Calculated properties

Formula & Symmetry & System & Theory & Energy relative to the P3m1 ordering with 12% unlike pairs [meV per atom] \\
\hline
trigonal TaMoCN & P3m1 & 6% unlike-species pairs, P3m1 ordering & PET-MAD-S 1.6 (machine-learned potential) & 7.428 \\